aminated monoclinic HfO2(001) surface with 3.8 NH2 and 3.8 OH groups per nm² (all in bridging sites), reaction O-H* + Ru(EtCp)2 → O-Ru(EtCp)* + EtCpH (Ru(EtCp)2 = bis(ethylcyclopentadienyl)ruthenium), A = 1.06 nm² per cell / HSE06-D3(BJ)//r2SCAN+rVV10 (remark: r2SCAN+rVV10 missed its lab check on barriers; a higher saddle may lie on the way; crowded by its periodic images; the slab has a lower form) / activation barrier from the adsorbed state: 2.56 eV / apparent barrier (transition state vs. separated reactants): 1.36 eV
a-SiO2 slab with 4.1 surface OH per nm², reaction O-[C3H9Si]* + CoCp(CO)2 → O-Co(CO)2* + [C3H9Si]C5H5 (CoCp(CO)2 = dicarbonyl(cyclopentadienyl)cobalt) at a full inhibitor layer of (dimethylamino)trimethylsilane (bound by SiMe3(NMe2) + H* → SiC3H9* + C2H7N; 2.8 per nm²), less one molecule per cell,, 1.45 nm² supercell, gas pressure 10 Pa / transition-state theory on r2SCAN+rVV10 (remark: not checked against measurements; from a constrained structure, not a true saddle; one patch of a glass that a learned potential made; the final products' energy is unknown; the slab has a lower form; with estimated vibrations) / log10 of net reaction events per site per second at 150 °C, disregarding competing reactions: -41.3 / log10 of net reaction events per site per second at 250 °C, disregarding competing reactions: -33.5 / log10 of net reaction events per site per second at 350 °C, disregarding competing reactions: -28.2
clean (100) surface of TiN, reaction [C3H7O]* + Ru(tmm)(CO)3 → [C3H7O]Ru(tmm)(CO)2* + CO (Ru(tmm)(CO)3 = tricarbonyl(trimethylenemethane)ruthenium) at a full inhibitor layer of isopropanol (bound by iPrOH → C3H7O* + ½ H2; 5.0 per nm²), A = 1.78 nm² per cell / r2SCAN+rVV10 (remark: not checked against measurements; from a constrained structure, not a true saddle) / apparent barrier (transition state vs. separated reactants): 5.67 eV / activation barrier from the adsorbed state: 6.14 eV
clean (110) surface of tungsten, reaction Mo(MeCp)(CO)2(NO) → O* + C8H7MoNO2* (Mo(MeCp)(CO)2(NO) = dicarbonyl(methylcyclopentadienyl)(nitrosyl)molybdenum) at a full inhibitor layer of butanethiol (bound by BuSH → C4H9S* + ½ H2; 6.1 per nm²), less one molecule per cell,, 1.48 nm² supercell, gas pressure 10 Pa / transition-state theory on optB88-vdW//r2SCAN+rVV10 (remark: not checked against measurements; a spectator ligand has slipped on or left its metal; from a constrained structure, not a true saddle; the inhibitors move aside, over an unknown barrier; the reference layer relaxed to a lower form; the top may be a constrained point on the way into the layer; with estimated vibrations) / log10 of net reaction events per site per second at 150 °C, disregarding competing reactions: -17.6 / log10 of net reaction events per site per second at 250 °C, disregarding competing reactions: -14.6 / log10 of net reaction events per site per second at 350 °C, disregarding competing reactions: -12.6